Relaxed structures from a DFT study of randomly placed In atoms on Ir sites in Ir (Fm-3m); 12.0 per 100 lattice sites

They can include metastable forms, forms that only their symmetry keeps from distorting, and reference structures, such as a clean host or a free molecule. Many lattices were held, and may come from another functional. Learned potentials proposed many of the starting structures, and made any amorphous part.

A periodic cell (25 In and 183 Ir atoms), relaxed in PBEsol with the lattice free:
208
Lattice="3.8979 -9.7297 9.7208 3.8901 -7.7726 -11.6506 13.6096 5.8255 0.0007" pbc="T T T"
Ir 5.783 -7.745 -9.755
In 7.807 -5.883 -9.691
Ir 11.659 -5.911 -9.688
Ir 9.64 -3.856 -9.73
Ir 17.461 -3.904 -9.742
Ir 13.665 -3.913 -9.641
Ir 15.517 -1.968 -9.636
In 5.825 -9.733 -7.872
Ir 3.815 -7.757 -7.791
Ir 11.678 -7.775 -7.765
Ir 17.432 -5.884 -7.782
Ir 15.533 -0.007 -7.819
Ir 9.723 -9.723 -7.747
Ir 7.862 -7.819 -7.72
Ir 5.819 -5.86 -7.722
Ir 9.765 -5.865 -7.724
Ir 13.652 -5.879 -7.735
Ir 7.813 -3.875 -7.688
In 11.675 -3.923 -7.746
Ir 15.56 -3.907 -7.742
Ir 13.682 -1.926 -7.728
Ir 11.686 -9.702 -5.854
Ir 7.847 -5.822 -5.879
Ir 5.793 -3.852 -5.899
In 5.848 -11.685 -5.796
Ir 9.73 -11.677 -5.81
Ir 7.912 -9.766 -5.802
In 5.822 -7.844 -5.813
Ir 9.75 -7.806 -5.816
Ir 13.601 -7.772 -5.813
Ir 17.453 -7.799 -5.803
Ir 11.685 -5.905 -5.769
Ir 15.555 -5.876 -5.812
Ir 3.848 -5.833 -5.838
Ir 9.743 -3.88 -5.796
Ir 13.681 -3.923 -5.794
Ir 17.376 -3.906 -5.824
Ir 7.724 -1.958 -5.804
Ir 11.726 -1.952 -5.797
Ir 15.576 -1.915 -5.806
Ir 13.594 -0.051 -5.843
Ir 7.777 -3.882 -3.974
Ir 5.779 -1.913 -3.982
Ir 7.741 0.023 -3.977
Ir 9.75 -13.596 -3.854
Ir 7.846 -11.688 -3.886
Ir 11.672 -11.638 -3.914
Ir 9.796 -9.718 -3.917
Ir 13.594 -9.722 -3.889
Ir 17.469 -9.677 -3.882
Ir 7.88 -7.784 -3.914
Ir 11.685 -7.787 -3.855
Ir 15.529 -7.803 -3.932
Ir 19.447 -7.786 -3.873
Ir 9.724 -5.883 -3.927
Ir 17.493 -5.85 -3.888
In 5.835 -5.827 -3.892
Ir 13.585 -5.841 -3.909
Ir 3.839 -3.857 -3.872
Ir 11.722 -3.9 -3.942
Ir 15.55 -3.875 -3.878
Ir 9.748 -2.003 -3.908
Ir 13.623 -1.965 -3.905
Ir 11.808 -0.01 -3.89
Ir 15.515 -11.565 -3.844
Ir 5.808 -9.737 -3.817
Ir 3.826 -7.813 -3.827
Ir 15.556 -0.038 -3.847
Ir 13.632 1.96 -3.849
Ir 9.677 -15.539 -1.981
In 15.584 -13.658 -1.97
Ir 11.685 -13.602 -1.999
Ir 7.785 -13.532 -1.964
Ir 9.796 -11.64 -1.987
Ir 13.524 -11.618 -1.965
Ir 17.464 -11.624 -1.989
Ir 15.559 -9.637 -1.988
In 9.77 -3.992 -1.971
Ir 17.534 -3.892 -1.963
In 7.694 -1.894 -1.993
In 9.798 0.052 -2.021
Ir 11.729 1.942 -1.973
Ir 5.784 -11.706 -1.936
In 7.799 -9.719 -1.93
Ir 11.632 -9.704 -1.942
In 19.475 -9.739 -1.913
Ir 5.829 -7.782 -1.913
Ir 13.602 -7.833 -1.936
Ir 17.492 -7.781 -1.932
Ir 9.788 -7.736 -1.918
Ir 7.805 -5.944 -1.896
Ir 11.751 -5.884 -1.938
Ir 3.799 -5.828 -1.938
In 15.548 -5.844 -1.919
Ir 1.962 -3.916 -1.946
In 5.784 -3.913 -1.875
Ir 13.571 -3.893 -1.929
Ir 15.494 -1.998 -1.937
Ir 3.851 -1.92 -1.935
Ir 11.762 -1.945 -1.943
Ir 5.74 -0.013 -1.898
Ir 13.636 -0.006 -1.917
Ir 13.656 3.862 -1.935
In 9.707 -13.562 0.027
Ir 7.736 -11.66 0.033
Ir 11.723 -11.616 -0.001
In 15.562 -11.577 0.001
Ir 9.74 -9.741 0.039
Ir 13.574 -9.677 0.031
Ir 17.536 -9.668 0.044
Ir 15.533 -7.85 0.037
In 3.868 -7.78 0.023
Ir 11.664 -7.769 0.015
Ir 19.475 -7.725 0.042
Ir 13.58 -5.863 0.039
Ir 17.528 -5.832 0.039
Ir 11.753 -3.931 0.048
Ir 1.95 -1.959 0.019
Ir 13.607 -1.961 0.01
Ir 3.886 -0.062 -0.009
Ir 0.088 -0.012 -0.025
Ir 7.735 0.021 0.048
Ir 15.51 -0.003 0.003
Ir 5.824 1.919 -0.042
Ir 13.655 1.912 0.018
In 11.641 3.897 0.002
Ir 7.801 -15.61 0.051
Ir 5.8 -9.744 0.061
Ir 7.776 -7.754 0.057
Ir 5.877 -5.881 0.054
Ir 9.742 -5.879 0.076
Ir 3.82 -3.918 0.062
Ir 7.784 -3.928 0.093
Ir 15.502 -3.893 0.061
Ir 5.811 -1.947 0.077
In 9.782 -1.946 0.126
Ir 11.763 0.015 0.055
Ir 9.75 1.844 0.06
Ir 5.857 -11.609 1.941
Ir 7.806 -9.726 1.935
Ir 11.64 -9.714 1.904
Ir 13.629 -7.757 1.911
Ir 17.477 -7.773 1.892
Ir 15.574 -5.845 1.916
Ir 1.937 -3.941 1.93
Ir 5.841 -3.898 1.93
Ir 3.924 -1.95 1.92
Ir 7.76 -13.622 1.96
Ir 13.532 -11.669 1.956
Ir 9.724 -11.625 1.961
Ir 15.596 -9.694 1.992
Ir 5.872 -7.799 1.984
Ir 9.722 -7.798 1.967
Ir 3.891 -5.797 1.971
Ir 7.771 -5.844 1.962
Ir 11.647 -5.838 1.97
Ir 9.73 -3.918 1.989
Ir 13.599 -3.909 1.967
Ir 17.494 -3.933 1.986
Ir 7.736 -1.968 1.998
Ir 11.737 -1.947 2.004
Ir 15.521 -1.94 1.987
Ir 5.865 -0.046 1.961
Ir 9.73 0.034 2.003
Ir 13.634 0.006 1.956
Ir 11.671 1.886 1.974
Ir 5.869 -9.739 3.848
Ir 9.73 -9.724 3.838
Ir 11.656 -7.767 3.81
Ir 3.903 -7.72 3.844
Ir 13.66 -5.856 3.817
Ir 9.707 -5.829 3.843
Ir 11.648 -3.866 3.837
Ir 15.559 -3.885 3.775
Ir 7.783 -11.643 3.877
In 13.641 -9.731 3.902
Ir 7.746 -7.78 3.863
In 19.426 -7.785 3.887
Ir 15.63 -7.746 3.9
Ir 5.867 -5.854 3.888
Ir 17.474 -5.832 3.871
Ir 3.987 -3.923 3.862
Ir 7.787 -3.915 3.871
Ir 9.714 -1.959 3.88
Ir 13.621 -1.91 3.896
Ir 11.658 -0.05 3.902
Ir 15.56 -0.026 3.852
Ir 7.724 -9.767 5.841
Ir 5.904 -7.758 5.822
In 9.645 -7.817 5.838
Ir 13.648 -7.729 5.801
Ir 3.967 -5.871 5.813
Ir 15.588 -5.935 5.834
Ir 7.751 -5.769 5.82
Ir 9.682 -3.862 5.82
In 17.49 -3.867 5.805
In 13.691 -3.846 5.829
Ir 11.603 -1.937 5.802
Ir 15.578 -1.806 5.828
Ir 5.861 -11.652 5.884
In 11.663 -5.825 5.86
Ir 5.856 -9.719 7.808
Ir 11.645 -7.872 7.784
Ir 7.726 -7.782 7.837
Ir 3.935 -7.734 7.754
Ir 13.682 -5.884 7.754
Ir 9.643 -5.801 7.79
Ir 15.595 -3.879 7.766

A periodic cell (25 In and 183 Ir atoms), relaxed in PBEsol with the lattice free:
208
Lattice="3.8821 -7.7804 -11.6547 -11.6758 3.8851 -7.7765 7.7779 11.6629 -3.8753" pbc="T T T"
Ir -1.962 3.89 -21.371
Ir 0.013 5.771 -21.363
Ir -2.035 1.927 -19.497
Ir -3.884 3.884 -19.454
Ir -0.035 3.932 -19.457
Ir 1.893 5.83 -19.46
Ir -5.827 -1.849 -19.445
Ir -3.899 0.003 -19.426
Ir -1.946 5.777 -19.388
Ir 0.021 7.777 -19.385
In -0.126 1.931 -17.572
Ir -7.755 -1.89 -17.452
Ir -3.952 -1.905 -17.478
Ir -2.022 -0.053 -17.49
Ir -5.834 0.017 -17.479
Ir -3.876 1.934 -17.46
Ir 3.952 1.992 -17.502
Ir 1.912 3.832 -17.521
Ir -2.035 3.915 -17.5
Ir 5.847 3.906 -17.473
Ir -3.918 5.843 -17.463
Ir 0.011 5.84 -17.512
In 3.864 5.819 -17.492
Ir -1.942 7.758 -17.511
Ir 1.91 7.788 -17.458
Ir -0.008 9.723 -17.471
Ir -5.858 -3.887 -17.388
Ir -3.906 -3.849 -15.575
Ir 1.923 -1.972 -15.585
Ir -2.018 -1.944 -15.587
Ir -7.772 0.01 -15.557
Ir 7.748 3.884 -15.572
Ir 1.944 5.836 -15.561
Ir -0.024 7.735 -15.571
Ir 1.919 9.735 -15.578
Ir -0.033 -3.878 -15.528
Ir -5.85 -1.933 -15.543
Ir -3.912 -0.03 -15.531
Ir -0.049 -0.007 -15.543
Ir 3.99 0.013 -15.518
Ir -5.796 1.9 -15.54
Ir -2.067 1.914 -15.534
Ir 5.84 1.939 -15.548
Ir -3.908 3.889 -15.538
Ir 3.927 3.89 -15.496
In -0.089 3.967 -15.484
Ir 5.861 5.84 -15.488
Ir -5.781 5.857 -15.512
Ir -2.017 5.89 -15.539
Ir -3.887 7.801 -15.514
Ir 3.891 7.831 -15.539
Ir -1.906 9.652 -15.548
In 2.011 1.941 -15.432
Ir 3.887 5.799 -13.651
Ir 5.783 7.818 -13.66
Ir -0.044 -5.826 -13.602
Ir 1.911 -3.982 -13.62
Ir -1.97 -3.883 -13.618
Ir -3.91 -1.971 -13.622
In -0.013 -1.955 -13.595
In 3.878 -1.963 -13.593
Ir -9.604 -0.004 -13.614
Ir -5.848 -0.012 -13.616
Ir -2.028 0.013 -13.597
Ir 1.941 -0.039 -13.599
Ir -7.769 1.907 -13.583
Ir -3.945 1.94 -13.604
Ir -0.13 1.885 -13.592
Ir 4.046 1.915 -13.577
Ir 7.733 1.918 -13.579
Ir 5.872 3.833 -13.627
Ir -5.807 3.892 -13.572
Ir -2.048 3.875 -13.555
In 9.693 3.893 -13.561
Ir 1.974 3.992 -13.592
Ir -3.917 5.856 -13.631
Ir 7.764 5.859 -13.634
Ir -5.827 7.806 -13.581
Ir -1.946 7.781 -13.606
In 1.922 7.769 -13.552
Ir -3.861 9.649 -13.562
Ir -0.065 9.748 -13.609
Ir -1.923 11.66 -13.558
Ir 5.867 0.011 -13.542
Ir -0.077 5.868 -13.522
Ir -0.052 3.878 -11.765
Ir 1.914 -5.756 -11.672
Ir 3.877 -3.922 -11.652
Ir -3.923 -0.045 -11.71
Ir -0.055 -0.039 -11.668
Ir -5.871 1.91 -11.697
Ir -1.997 1.942 -11.738
In 1.98 1.94 -11.725
Ir -9.67 1.987 -11.676
Ir -7.721 3.864 -11.684
Ir -3.932 3.924 -11.688
Ir 3.903 3.884 -11.663
Ir 1.976 5.734 -11.656
Ir -5.855 5.831 -11.676
Ir -2.02 5.833 -11.721
Ir -0.128 7.831 -11.665
Ir 3.962 7.827 -11.659
Ir 1.903 9.817 -11.671
Ir -0.024 -3.907 -11.61
Ir -2.015 -1.95 -11.648
Ir 1.957 -1.953 -11.558
Ir 5.898 -1.946 -11.598
Ir -7.792 -0.031 -11.648
Ir 3.949 -0.005 -11.595
Ir 5.858 1.951 -11.606
Ir 7.804 3.838 -11.609
In 5.809 5.782 -11.648
Ir 9.747 5.828 -11.593
Ir -3.906 7.762 -11.636
In 7.812 7.805 -11.624
Ir -5.82 9.7 -11.588
Ir -1.985 9.728 -11.649
Ir -0.005 11.647 -11.643
Ir -3.882 11.656 -11.611
Ir -1.941 13.494 -11.633
Ir -0.007 -1.895 -9.765
Ir -7.778 1.908 -9.767
Ir -9.698 3.854 -9.785
Ir -5.853 3.918 -9.757
Ir -2.07 3.92 -9.751
In -0.062 5.812 -9.769
In 1.98 7.809 -9.75
Ir 1.99 -3.893 -9.737
Ir 3.923 -1.988 -9.748
Ir -3.905 -1.927 -9.714
Ir -1.983 -0.106 -9.727
Ir 1.942 -0.065 -9.741
Ir -5.9 -0.047 -9.745
Ir 5.901 -0.004 -9.741
In -3.914 1.912 -9.705
In -0.063 1.915 -9.729
Ir 3.936 1.951 -9.684
Ir 2.028 3.889 -9.669
Ir 7.812 5.725 -9.692
Ir -3.917 5.832 -9.745
Ir 3.879 5.795 -9.652
Ir -7.741 5.87 -9.707
Ir -5.839 7.76 -9.717
Ir -2.009 7.831 -9.691
Ir 5.752 7.762 -9.672
Ir -3.9 9.74 -9.685
Ir -0.06 9.727 -9.742
Ir 3.871 9.776 -9.724
Ir 1.895 11.627 -9.695
Ir -1.937 11.663 -9.698
Ir -0.015 13.582 -9.654
Ir 5.83 3.829 -9.649
Ir -3.934 7.761 -7.851
Ir 1.983 -1.954 -7.775
Ir -3.9 -0.097 -7.787
Ir 0.026 -0.02 -7.75
In 3.924 -0.016 -7.768
Ir -5.911 1.88 -7.78
Ir -1.942 1.921 -7.762
Ir 3.882 3.845 -7.758
In -11.593 3.895 -7.813
In -7.822 3.877 -7.771
Ir -3.93 3.963 -7.789
Ir -2.048 5.803 -7.804
Ir 5.822 5.766 -7.787
Ir -5.815 5.866 -7.766
In 7.871 7.732 -7.831
Ir 0.057 7.782 -7.769
Ir -1.927 9.722 -7.813
In 5.784 9.795 -7.775
Ir -0.011 11.598 -7.792
Ir 1.912 13.612 -7.78
Ir -1.969 -1.928 -7.75
Ir 2.012 1.947 -7.706
In 0.001 3.895 -7.68
Ir 2.015 5.828 -7.676
Ir 3.874 7.768 -7.727
Ir 1.97 9.766 -7.726
Ir 3.83 11.703 -7.732
Ir 0.045 -1.879 -5.859
Ir -1.911 0.011 -5.881
In -3.905 1.953 -5.858
In -1.895 7.703 -5.882
Ir 1.923 -0.036 -5.825
Ir -0.039 1.872 -5.83
Ir 3.961 1.991 -5.803
Ir -5.875 3.911 -5.812
Ir -1.969 3.945 -5.795
Ir 2.013 3.89 -5.773
Ir -3.974 5.793 -5.82
Ir 0.076 5.828 -5.764
Ir 3.894 5.771 -5.786
Ir 1.962 7.772 -5.842
Ir 3.818 9.75 -5.766
Ir 7.831 9.7 -5.818
Ir 5.788 11.707 -5.789
In 5.806 7.728 -5.742
Ir -0.011 -0.015 -3.853
Ir -1.908 1.924 -3.87
In 1.957 1.946 -3.881
Ir -0.043 3.888 -3.944
Ir 2.01 5.814 -3.896
Ir 5.815 9.712 -3.859
Ir 3.956 3.942 -3.846
Ir 3.833 7.773 -3.829
Ir 3.877 5.837 -1.954
Ir -0.008 1.994 -1.936
Ir 1.998 3.901 -1.898

A periodic cell (25 In and 183 Ir atoms), relaxed in PBEsol with the lattice free:
208
Lattice="-0.0117 11.6635 -7.7714 -0.0071 -7.7706 -11.6494 -15.5782 0.0064 -0.0137" pbc="T T T"
Ir -3.867 3.882 -19.395
Ir -11.77 1.99 -17.495
Ir -9.69 3.812 -17.498
Ir -13.655 3.862 -17.466
Ir -7.778 1.943 -17.411
Ir -3.847 1.948 -17.438
In -0.023 1.883 -17.439
Ir -5.824 3.934 -17.433
Ir -1.995 3.883 -17.414
Ir -11.741 0.071 -15.557
Ir -5.814 1.957 -15.582
Ir -7.795 3.889 -15.619
Ir -5.838 -1.927 -15.527
Ir -1.995 -1.908 -15.543
Ir -7.75 -0.031 -15.548
Ir -3.908 0.004 -15.536
Ir -0.034 -0.016 -15.479
Ir -13.617 1.971 -15.47
Ir -9.815 1.993 -15.534
Ir -1.996 1.967 -15.476
Ir -11.727 3.829 -15.482
Ir -3.899 3.892 -15.532
Ir -0.03 3.927 -15.495
Ir -13.72 5.842 -15.511
Ir -9.769 5.764 -15.526
Ir -5.786 5.817 -15.541
Ir -1.966 5.817 -15.521
Ir -5.811 -3.856 -13.652
Ir -1.985 -3.83 -13.697
Ir -11.771 5.845 -13.681
Ir -9.691 -3.854 -13.648
Ir -13.7 -3.773 -13.63
Ir -15.564 -1.906 -13.622
Ir -7.805 -1.891 -13.628
Ir -3.92 -1.916 -13.628
In -11.702 -1.818 -13.643
Ir -9.705 0.049 -13.632
Ir -5.799 -0.001 -13.595
Ir -13.71 0.089 -13.595
Ir -1.972 0.063 -13.635
Ir -11.696 1.9 -13.585
Ir -3.896 1.936 -13.593
In -7.784 2.008 -13.578
Ir -0.053 1.974 -13.597
Ir -13.668 3.896 -13.606
Ir -9.879 3.872 -13.585
Ir -5.712 3.884 -13.588
Ir -1.959 3.898 -13.587
In -7.748 5.78 -13.598
Ir -3.863 5.824 -13.592
Ir -0.035 5.845 -13.56
Ir -5.714 7.75 -13.582
Ir -1.974 7.772 -13.603
Ir -9.705 -5.906 -11.685
In -13.708 -5.824 -11.74
Ir -4.003 -3.873 -11.683
Ir -15.552 -3.788 -11.65
In -11.645 -3.817 -11.681
Ir -5.804 -1.894 -11.668
In -1.963 -1.948 -11.651
Ir -7.761 -0.06 -11.687
Ir -3.918 0.045 -11.653
Ir -15.577 0.063 -11.675
Ir -13.664 1.947 -11.662
Ir -1.944 1.931 -11.659
Ir -9.87 1.991 -11.658
Ir -5.741 1.963 -11.652
Ir -11.764 3.856 -11.667
Ir -3.892 3.887 -11.652
Ir -13.671 5.815 -11.663
Ir -1.968 5.838 -11.671
Ir -11.835 7.745 -11.691
Ir -15.59 7.792 -11.705
Ir -5.791 -5.888 -11.637
In -1.985 -5.723 -11.644
In -7.786 -3.856 -11.599
Ir -13.742 -1.872 -11.624
Ir -9.715 -1.817 -11.632
Ir -11.742 0.062 -11.601
Ir -7.762 3.913 -11.601
Ir -0.013 3.894 -11.641
Ir -5.779 5.816 -11.634
In -9.783 5.877 -11.64
Ir -3.876 7.734 -11.63
Ir -7.691 7.762 -11.609
In -7.83 1.926 -9.77
Ir -13.653 3.881 -9.785
Ir -1.985 3.89 -9.769
Ir -0.047 5.843 -9.804
Ir -5.816 7.72 -9.752
Ir -13.662 7.808 -9.777
Ir -3.873 9.699 -9.752
Ir -7.812 -5.937 -9.734
Ir -3.923 -5.814 -9.684
Ir -5.728 -3.883 -9.716
Ir -13.704 -3.834 -9.676
Ir -9.81 -3.849 -9.698
Ir -3.893 -1.953 -9.701
Ir -15.582 -1.909 -9.652
Ir -11.737 -1.894 -9.72
Ir -7.793 -1.792 -9.695
Ir -13.67 0.025 -9.708
Ir -9.82 -0.011 -9.729
Ir -5.801 -0.047 -9.737
Ir -1.946 0.037 -9.672
Ir -3.843 1.948 -9.736
Ir -0.027 1.914 -9.737
Ir -11.72 1.986 -9.695
Ir -9.798 3.868 -9.699
Ir -5.803 3.947 -9.722
Ir -11.712 5.843 -9.743
Ir -7.731 5.804 -9.669
Ir -3.868 5.817 -9.696
Ir -1.967 7.755 -9.718
Ir -0.041 9.59 -9.721
Ir -11.715 9.672 -9.717
Ir -7.773 9.668 -9.689
In -11.664 -5.895 -9.639
Ir -0.008 -5.824 -9.588
Ir -1.949 -3.876 -9.592
Ir -9.719 7.732 -9.595
In -7.791 -3.902 -7.919
In -0.06 11.595 -7.869
Ir -0.034 -3.882 -7.756
Ir -11.721 -3.829 -7.757
Ir -13.663 -1.928 -7.786
Ir -9.859 -1.896 -7.828
Ir -5.778 -1.908 -7.807
Ir -1.93 -1.928 -7.758
Ir -3.863 -0.054 -7.794
Ir -11.708 0.041 -7.799
Ir -7.81 0.006 -7.767
Ir -13.632 1.944 -7.791
Ir -2.026 1.912 -7.776
Ir -11.678 3.871 -7.782
Ir -3.827 3.933 -7.767
In -0.065 3.861 -7.763
Ir -7.819 3.961 -7.766
Ir -9.795 5.794 -7.817
Ir -5.816 5.825 -7.762
In -13.609 5.878 -7.769
Ir -1.961 5.864 -7.774
Ir -7.783 7.703 -7.792
Ir -3.875 7.73 -7.768
Ir -0.076 7.745 -7.814
Ir -11.679 7.812 -7.824
Ir -13.577 9.658 -7.802
Ir -9.694 9.735 -7.817
In -5.83 9.701 -7.755
Ir -2.067 9.699 -7.806
Ir -11.67 11.564 -7.807
Ir -3.886 -3.882 -7.749
Ir -0.027 0.037 -7.746
Ir -9.754 1.947 -7.724
In -5.788 1.954 -7.738
Ir -13.654 -3.884 -5.863
Ir -9.821 -3.878 -5.928
In -7.732 -1.983 -5.879
Ir -0.024 -1.984 -5.861
Ir -11.755 -1.926 -5.9
Ir -13.632 -0.004 -5.915
Ir -9.795 0.022 -5.898
Ir -2.001 -0.003 -5.865
Ir -11.73 1.952 -5.938
Ir -7.798 1.977 -5.876
Ir -9.749 3.959 -5.883
Ir -3.889 -1.95 -5.829
Ir -5.739 -0.028 -5.809
Ir -0.043 1.938 -5.824
Ir -3.848 1.97 -5.781
Ir -13.63 3.896 -5.795
Ir -5.82 3.915 -5.791
Ir -2.01 3.898 -5.786
Ir -11.665 5.807 -5.761
Ir -7.713 5.801 -5.844
Ir -3.922 5.843 -5.841
Ir -0.056 5.906 -5.787
Ir -5.847 7.747 -5.789
Ir -2.01 7.737 -5.819
Ir -13.582 7.786 -5.785
In -9.74 7.781 -5.835
Ir -13.69 5.852 -3.973
In -9.803 -2.05 -3.867
Ir -13.632 -1.965 -3.936
Ir -1.982 -2.001 -3.905
Ir -11.736 -0.091 -3.918
Ir -3.903 -0.008 -3.905
In -0.045 -0.044 -3.866
In -9.796 1.966 -3.918
Ir -5.805 2.012 -3.924
Ir -1.992 1.98 -3.878
Ir -7.734 3.92 -3.887
Ir -3.902 3.931 -3.89
Ir -11.683 3.958 -3.892
Ir -0.069 3.962 -3.926
Ir -9.654 5.795 -3.896
Ir -5.742 -1.995 -3.822
In -7.695 0.037 -3.848
In -13.586 1.973 -3.849
Ir -13.561 -0.116 -1.967
Ir -2.057 -0.018 -1.999
Ir -3.927 1.974 -1.992
Ir -0.098 2.028 -1.998
Ir -9.729 -0.021 -1.893
Ir -5.748 0.039 -1.938
Ir -11.623 1.926 -1.898
Ir -7.72 1.951 -1.9
Ir -7.773 0.006 -0.046
